{"formula": "Fe2Ni5Si", "sg": "#55", "xc": "DFT (r2SCAN)", "DOS(E_F) [per eV per atom]": 0.81}
{"formula": "Ti2Pd8P", "sg": "#71", "xc": "DFT (r2SCAN)", "DOS(E_F) [per eV per atom]": 0.31}